Calculated properties

At the r2SCAN level, Pt3IrSi4 [Pm, #6] (+2.4% biaxial strain in the (010) plane) shows a cell length a of 5.644 Å, a lattice parameter b of 3.500 Å, a unit-cell parameter c of 6.132 Å, a ρ_calc of 12.20 g/cm^3, an avg. NN distance rNN of 2.422 Å and a smallest first-neighbour distance of iridium of 2.407 Å.
At the HSE06 level, Zr3S2Se4 [C2/m, #12] (on the lattice of Sn3S2Se4) shows a computed bandgap energy of 1.03 eV.
At the LDA level, ZrTiO4 [I41/amd] (+0.5% biaxial strain in the (100) plane) shows an effective mass of electrons of 1.21 m₀.
According to r2SCAN, HfZr4O10 [I4/m] has a G_VRH of 117.1 GPa, a Hill-averaged Young's modulus of 305.5 GPa, an elastic tensor component C11 of 512.6 GPa, an elastic tensor component C12 of 162.7 GPa and an elastic tensor component C13 of 104.2 GPa.